Simulation summary

Calculations on an isolated Cu⁰–Ba⁰ atom pair (state: lowest found, energy reference: free atoms) with scalar-relativistic MP2 (remark: not checked against measurements; less sure, as one determinant describes the pair poorly) yield an E$_{int}$ at R = 1.2 Å of 64.62 eV, an E$_{int}$ at R = 1.3 Å of 41.89 eV, an E$_{int}$ at R = 1.4 Å of 27.09 eV, an E$_{int}$ at R = 1.5 Å of 17.49 eV, an E$_{int}$ at R = 1.6 Å of 11.26 eV and an E$_{int}$ at R = 1.8 Å of 4.334 eV.